Calculated properties

Crystal & Case & Theory & Remark & Transition-state destabilization relative to the clean surface, both energies referenced to the gas (positive = less stable) [eV] \\
\hline
H transfer from adsorbed (CH₃)₃CNH₂ to the surface, leaving adsorbed CH₃C(CH₂)(CH₃)NH₂, on Ir(111) already bearing 1.9 MeCp ligands per square nanometer & cell cross-section 1.61 nm^2 & r2SCAN+rVV10//rev-vdW-DF2 & the same calculation in rev-vdW-DF2 missed its lab check on clean surfaces' barriers; the clean surface's cell may differ in width & 0.56 \\
reaction AlH3(N(CH3)3)* → AlH2(N(CH3)3)* + H* on Rh(111) precovered with 2.5 Me-amd per nm² & 1.57 nm² cell, Me-amd: N,N'-dimethylacetamidinate & RPBE//rev-vdW-DF2 & the clean surface's cell may differ in width & 1.89 \\
the reaction CH3CH2OH* → CH3CH2O* + H* on Mo(110) precovered with 1.1 PhMe per nm² & 1.75 nm² cell & r2SCAN+rVV10//rev-vdW-DF2 & the same calculation in rev-vdW-DF2 missed its lab check on clean surfaces' barriers; the clean surface's cell may differ in width & 0.06 \\
reaction Ru(PhEt)* → Ru(cyclo[C(CH2CH2)CHCHCHCHCH])* + H* on Ru(10-15) precovered with 13.3 O per nm² & 1.35 nm² cell, PhEt: ethylbenzene & r2SCAN+rVV10//rev-vdW-DF2 & the same calculation in rev-vdW-DF2 missed its lab check on clean surfaces' barriers; the surface itself rearranges; the search may have missed a lower arrangement of the layer; it binds differently on the clean surface & 3.44 \\
the reaction Si3H8* → SiH3SiH2SiH2* + H* on Si-terminated NiSi2(111) precovered with 15.6 Ni per nm² & 1.15 nm² cell & rev-vdW-DF2 & this method missed its lab check on clean surfaces' barriers; it binds differently on the clean surface & -3.27 \\
reaction Co(tmeda)Cl2* → Co(CH3N(CH2)CH2CH2N(CH3)CH3)Cl2* + H* on Si-terminated CoSi2(111) precovered with 2.7 N(CH3)2 per nm² & 1.49 nm² cell, tmeda: tetramethylethylenediamine & r2SCAN+rVV10//rev-vdW-DF2 & the same calculation in rev-vdW-DF2 missed its lab check on clean surfaces' barriers; the clean surface was searched harder than the layer; it binds differently on the clean surface; further bonds break past the saddle & 1.31 \\
SiHCl₃* → SiCl₃* + H* on Br-precovered, Si-terminated NbSi₂(101̄2) (6.5 Br/nm²) & cell cross-section 1.53 nm^2 & RPBE//rev-vdW-DF2 & the barrier may be too high, as the path starts above the reactants' lowest state; the surface itself rearranges; the layer rearranges into a higher form than its reference, and a lower one may exist; the clean surface's value is doubtful & 1.95 \\
reaction Al(N(CH3)2)* → Al* + N(CH3)2* on Al/Rh-terminated RhAl(110) precovered with 5.9 P per nm² & cell cross-section 1.01 nm^2 & RPBE//rev-vdW-DF2 & the barrier may be too high, as the path starts above the reactants' lowest state; the surface itself rearranges & -0.42 \\